r2SCAN with half a core hole predicts that an O atom (of a hydroxyl; neighbours Ga at 2.02 Å (which has 6 O), Zn at 2.08 Å (4 O); H at 0.987 Å; 0.99 Å from the defect) at interstitial H (charge +1; as a hydroxyl; nearest metals Zn at 2.3 Å, Ga at 2.5 Å, Ga at 2.6 Å, In at 2.6 Å and In at 2.9 Å) in amorphous In-Ga-Zn-O (In:Ga:Zn = 2:1:3) (1 eV broadening, energy scale calibrated to ZnO's measured peak) (remark: such values missed their lab check; a learned potential made the glass) has an O K-edge onset energy (σ = 0.25 Mb) of 533.68 eV, a center of gravity of the O K-edge absorption from 528 to 548 eV of 539.90 eV, an energy of the 1st of 2 peaks in the oxygen K-edge X-ray absorption spectrum of 536.1 eV and an energy of the 2nd of 2 maxima in the oxygen K-edge X-ray absorption spectrum of 541.0 eV. RPBE//rev-vdW-DF2 gives CH3CH2O on the (110) surface of molybdenum precovered with 2.9 (CH3)3CN species per nm² (1.75 nm² cell) (remark: the same calculation in rev-vdW-DF2 missed its lab check on clean surfaces) a reaction energy to form it from the gases CH4, H2O and H2 of 2.00 eV. LAK on r2SCAN geometries predicts that α-Ga2O3 (R-3c) with Mo on 6.25% of the Ga sites (2.6×10²¹ cm⁻³) (periodic array of neutral dopants, at the undoped r2SCAN lattice, no spin-orbit coupling) (remark: not checked against measurements) has a mean energy of the majority-spin Mo d level in the conduction band above the valence band edge of 7.12 eV, an E_min(Mo d, majority spin, CB) − E_VBM of 6.81 eV, a top of the majority-spin Mo d level in the conduction band above the valence band edge of 7.55 eV, an electron filling of the spin-majority Mo d-derived level in the conduction band of 0.0 % and a fraction on Mo of the Mo d level in the majority-spin conduction band of 45 %. HSE06 on r2SCAN+rVV10 geometries gives Y- and P-codoped o-Hf0.5Zr0.5O2 (Pca2₁), Y at 3.12% and P at 3.12% of the cation sublattice (stress-free, one quasi-random Hf15Zr15YPO64 cell, uniform polarization reversal with the polar and spacer layers swapping roles) (remark: the band's highest image may be no saddle; another path to the same state is lower) a calculated energy gap (at the transition state) of 5.74 eV.